DFT results

With r2SCAN, we obtain for Ge₃SnSi₂N₈ (C2, No. 5) an average high-frequency dielectric constant of 5.203.

With PBEsol, we obtain for LiMgF₃ (Cmcm, No. 63) an average high-frequency dielectric constant of 2.058 and a n_avg (long-wavelength limit, mean over directions) of 1.435.

Calculations on wurtzite BP with r2SCAN+D4 (remark: doubtful) yield an average high-frequency dielectric constant of 8.678. Measurements on BP (F-43m) find an electronic permittivity of 7.8 (300 K).

Calculations on Li₃AlGa₂O₆ (C2/m, No. 12) with PBEsol yield an average high-frequency dielectric constant of 3.527 and a n_avg (long-wavelength limit, mean over directions) of 1.878.

Calculations on tetragonal SrHfO₃ with PBEsol yield an average high-frequency dielectric constant of 4.444, a n_avg (long-wavelength limit, mean over directions) of 2.108 and a Δn (ne − no) of 0.033.

With r2SCAN, we obtain for Li₈S₃O (Pm3̄m, No. 221) an average high-frequency dielectric constant of 3.533.

With PBE, we obtain for BaSrSnTiO₆ (Pmm2, No. 25) an average high-frequency dielectric constant of 4.915 and a n_avg (long-wavelength limit, mean over directions) of 2.217.

Calculations on BeBr2 (Ibam) with PBEsol yield an average high-frequency dielectric constant of 3.136 and a n_avg (long-wavelength limit, mean over directions) of 1.771.

With PBE, we obtain for Si₅GeN₈ (I4̄, No. 82) an average high-frequency dielectric constant of 4.861, a n_avg (long-wavelength limit, mean over directions) of 2.205 and a Δn (ne − no) of 0.001.

With PBEsol, we obtain for In₂PBr (Pmn2₁, No. 31) (remark: doubtful) an average high-frequency dielectric constant of 12.92 and a n_avg (long-wavelength limit, mean over directions) of 3.595.